Simulation summary

With hybrid DFT (HSE06), we obtain for orthorhombic ZrS<sub>2</sub> (zirconium disulphide) (Pca2<sub>1</sub>, #29) a calculated smallest direct gap of 2.010 eV. With DFT (r2SCAN), we obtain for cubic Sr<sub>2</sub>GaNbO<sub>6</sub> (Fm-3m, #225) a density of 5.861 g/cm³, a mean distance to the nearest neighbour of 2.135 Å, a lattice constant a of 7.893 Å and a mean distance from the Ga site to its 6 nearest neighbours of 1.971 Å. With optB86b-vdW, we obtain for monoclinic Hg<sub>2</sub>SiGeTe<sub>2</sub> (Pm, #6) a density of states within about 0.4 eV of the Fermi level of 0.307 states/eV per atom. With DFT (PBEsol), we obtain for Cs2Ga2As2O (C2/m) (+2.25% shear strain between [100] and [010]) an energy relative to the unstrained cell of 0.965 meV/atom and a shear stress of 0.531 GPa. With DD-r2SCANH, we obtain for orthorhombic BTeF (Amm2, #38) a calculated band gap of 3.00 eV. Calculations on monoclinic PbTiAlSnO<sub>6</sub> (Pm, #6) with SevenNet-l3i5 (machine-learned potential) yield a highest zone-centre vibration of the computed cell of 801.8 cm⁻¹. Calculations on tetragonal CsKNa<sub>2</sub>Te<sub>2</sub> (P4mm, #99) (+2.4% biaxial strain in the (110) plane) with DFT (r2SCAN) yield a volume of 39.5 Å³ per atom. With GFN1-xTB (tight binding), we obtain for GeBi4Te7 (P-3m1) (-2% biaxial strain in the (0001) plane) an energy relative to the unstrained cell of 3.702 meV/atom and a mean in-plane stress, positive in tension of -1.060 GPa. Calculations on triclinic CuSnF<sub>6</sub> (P-1, #2) (-4.5% uniaxial strain along [010], other dimensions held) with DFT (r2SCAN) yield a largest spin moment on one atom of 0.816 μB, an energy relative to the unstrained cell of 3.769 meV/atom and a uniaxial stress, positive in tension of -2.189 GPa. Calculations on wolframite-type nickel(II) molybdate (P2/c, #13) with hybrid DFT (HSE06) (remark: not the ground state) yield a lowest optical phonon at the zone centre (negative if imaginary) of 100.8 cm⁻¹. With DFT (r2SCAN), we obtain for tetragonal RbKNaTaSe<sub>4</sub> (I-4, #82) a mean electronic relative permittivity of 3.721, a long-wavelength refractive index (mean over directions) of 1.929 and a birefringence (extraordinary less ordinary index) of -0.013. Calculations on monoclinic Y<sub>2</sub>Tl<sub>2</sub>TeS<sub>3</sub> (Cm, #8) with DFT (PBEsol) yield a mean distance from Te to its 6 nearest neighbours of 3.148 Å and a mean distance from S to its 6 nearest neighbours of 2.991 Å.